Within MACE-MPA-0 (machine-learned potential), Al5P2Bi3 (space group Imm2) is found to have a lowest optical phonon at the zone centre (negative if imaginary) of 42.35 cm⁻¹. Within PET-OMat-S (machine-learned potential), Co6 Fe1 Mn1 (space group Cmmm) is found to have a volume of 10.4 Å³/atom. Al1 In1 Nb6 (space group Pm-3) was studied in PBEsol, where its density of states within about 0.2 eV of the Fermi level equals 1.379 states/eV per atom. CuAu-type NiPt (ε_biax = +1.2% in the (100) plane) was studied in LDA (remark: doubtful), where its volume equals 12.7 Å³/atom. Within rVV10, C6H4BCl3N2Te (space group C2/m) is found to have a lowest optical phonon at the zone centre (negative if imaginary) of 53.77 cm⁻¹. Within r²SCAN, InAl3As3P (space group Amm2) (+1.5% shear strain between [100] and [001]) is found to have a calculated smallest direct gap of 1.497 eV. Within SCAN, HgGaSe2 (space group I4/mcm) (at 2 GPa) is found to have a calculated band gap of 0.00 eV. Within HSE06, Fe1 I1 O6 Rb1 (space group P312) is found to have a largest spin moment on one atom of 1.977 μB. Within PET-MAD-S 1.6 (machine-learned potential), dizirconium silicide (space group Pnma) is found to have an energy of formation of -0.73 eV/atom. Experimentally, Zr2Si (I4/mcm) has a formation enthalpy of -49.8 kcal/mol (298 K). SrCaMg2Cu4 (space group P4/mmm) (+2% uniaxial strain along [100]) was studied in PET-OMAD-S (machine-learned potential), where its energy relative to the unstrained cell equals 0.679 meV/atom and its uniaxial stress, positive in tension equals 0.569 GPa. Co1 Mo2 Ru4 W1 (space group C2/m) was studied in r²SCAN, where its density of states within about 0.2 eV of the Fermi level equals 0.825 states/eV per atom. Within r²SCAN, Pt1 S2 Sc6 (space group P-62m) is found to have a density of 5.124 g/cm³, a mean distance to the nearest neighbour of 2.758 Å, a lattice constant a of 7.331 Å, a lattice constant c of 3.682 Å and a mean distance from the S site to its 9 nearest neighbours of 2.842 Å.